DFT results

Formula & Space group & Method & Remark & Net moment [μB per atom] \\
\hline
LuBi$_8$In$_7$O$_{24}$ & No. 1 & r2SCANh & - & 0.00 \\
Sc5Co2Ir & I4/mcm & DFT-r2SCAN & - & 0.00 \\
Zr$_2$TaTe$_6$ & No. 12 & rev-vdW-DF2 & - & 0.00 \\
TiV3O6 & R3 & DFT-r2SCAN & the magnetic order is undecided & 0.00 \\
AgCuHgSnTe$_4$ & No. 82 & DFT-r2SCAN & - & 0.00 \\
Nb$_3$C & No. 59 & DFT-r2SCAN & - & 0.00 \\
Sr$_3$LaNb$_3$O$_{12}$ & No. 146 & DFT-r2SCAN & - & 0.00 \\
VRh & No. 65 & DFT-r2SCAN & the magnetic order is undecided & 0.00 \\
CaPtZn$_2$ & No. 62 & DFT-r2SCAN & - & 0.00 \\
AgMgGaSe$_3$ & No. 8 & DFT-r2SCAN & - & 0.00 \\
CuZn2GaS4 & I-42m & DFT-r2SCAN & - & 0.00 \\
La7LuCu16O32 & C2 & DFT-HSE06 & the magnetic order is undecided & 0.00 \\